First-principles data

| Crystal | Case | Method | E_kin,⊥(SiH) at t = 75.12 fs [eV] | E_kin,⊥(SiH) at t = 93.74 fs [eV] | E_kin,⊥(SiH) at t = 115.68 fs [eV] |
|---|---|---|---|---|---|
| clean Si(100)-p(2×2) buckled-dimer surface after addition of 5.1 H atoms per nm² | recoil ejection of SiH from the surface, recoil: 9.696 eV to whole SiH, direction: outward normal, Si-Si bonds to surface: 3, depth of group's Si below highest atom: 1.39 Å, cell: 1.18 nm², temperature: 0 K, one trajectory | r2SCAN molecular dynamics | 1.23 | 0.99 | 0.66 |